Simulation summary

Formula & Case & Theory & Remark & Bond length O-H [Å] & Bond length O-Si [Å] & Bond length O-Al (to the adsorbate) [Å] & Hydrogen-bond length from H to its acceptor (donated to O) [Å] \\
\hline
amorphous SiO2 with 4.1 OH per nm² & surface O atom (bonded to H and Si, and to Al of the adsorbate; donating an H bond to O; 0.1 Å below the adsorbate-free surface's top heavy atom) beside intact adsorbed AlMe2Cl, coverage 0.69 per nm² & r²SCAN+rVV10 & one small patch, and a learned potential made the glass; the surface is metastable, as it has a lower form & 1.02 & 1.64 & 1.93 & 1.50 \\